MnCuAs2 (P-3m1) / r2SCAN / rms group velocity of electrons at the Fermi energy: 6.41 10⁵ m/s
niobium rhodium boride NbRh₂B₂ (Imm2) / r2SCAN / rms group velocity of electrons at the Fermi energy: 3.74 10⁵ m/s
zirconium nickel phosphide Zr₃Ni₂₀P₆ (Fm3̄m) / r2SCAN / rms group velocity of electrons at the Fermi energy: 1.37 10⁵ m/s
ScFePtGa₇ intermetallic (I4mm) / r2SCAN / rms group velocity of electrons at the Fermi energy: 4.07 10⁵ m/s
Sc2Re2C3 (C2/m) / r2SCAN / rms group velocity of electrons at the Fermi energy: 4.94 10⁵ m/s
NbFeRu₂ intermetallic (P4/mmm) / r2SCAN / rms group velocity of electrons at the Fermi energy: 4.96 10⁵ m/s
lithium manganese telluride LiMnTe₂ (P3m1) / r2SCAN / rms group velocity of electrons at the Fermi energy: 4.30 10⁵ m/s / majority-spin plasma frequency squared minus minority-spin plasma frequency squared: 6.3 eV²
KYNi3As3O (P4/nmm) / r2SCAN / rms group velocity of electrons at the Fermi energy: 5.25 10⁵ m/s / plasma frequency anisotropy ω_p,mid/ω_p,min: 9.8
Zr3Ru2Rh4B6 (P1) / r2SCAN / rms group velocity of electrons at the Fermi energy: 1.48 10⁵ m/s
LaNi₂Sn₂ intermetallic (P4/nmm) / r2SCAN / rms group velocity of electrons at the Fermi energy: 4.83 10⁵ m/s
Rh₂Sn₃ intermetallic (P3̄m1) / r2SCAN / rms group velocity of electrons at the Fermi energy: 5.41 10⁵ m/s
TaPt₃ intermetallic (P2₁/m) / r2SCAN / rms group velocity of electrons at the Fermi energy: 3.56 10⁵ m/s
cementite-type Pd₃P / r2SCAN / rms group velocity of electrons at the Fermi energy: 4.92 10⁵ m/s
thorium aluminum carbide Th₂Al₂C₃ (C2/m) / r2SCAN / rms group velocity of electrons at the Fermi energy: 3.01 10⁵ m/s
Mn₃GeH (Pm3̄m) / r2SCAN / rms group velocity of electrons at the Fermi energy: 3.39 10⁵ m/s
niobium technetium telluride Nb₄TcTe₄ (I4/m) / r2SCAN / rms group velocity of electrons at the Fermi energy: 2.00 10⁵ m/s
Th5Sn3 (P63/mcm) / r2SCAN / rms group velocity of electrons at the Fermi energy: 3.80 10⁵ m/s
Zr₃Fe intermetallic (C2/m) / r2SCAN / rms group velocity of electrons at the Fermi energy: 2.16 10⁵ m/s
LiPdAl2 (Fm-3m) / r2SCAN / rms group velocity of electrons at the Fermi energy: 11.49 10⁵ m/s
NiCuBe₂ intermetallic (P4/mmm) / r2SCAN / rms group velocity of electrons at the Fermi energy: 7.53 10⁵ m/s
LuZn₃ intermetallic (Pnma) / r2SCAN / rms group velocity of electrons at the Fermi energy: 5.43 10⁵ m/s / plasma frequency anisotropy ω_p,mid/ω_p,min: 1.2
parkerite-type Ni₃Bi₂Se₂ / r2SCAN / rms group velocity of electrons at the Fermi energy: 5.50 10⁵ m/s / plasma frequency anisotropy ω_p,mid/ω_p,min: 1.2
TaIr intermetallic (I4₁/amd) / r2SCAN / rms group velocity of electrons at the Fermi energy: 5.56 10⁵ m/s
lithium manganese selenide LiMnSe₂ (P6̄m2) / r2SCAN / rms group velocity of electrons at the Fermi energy: 5.01 10⁵ m/s / majority-spin plasma frequency squared minus minority-spin plasma frequency squared: 8.0 eV²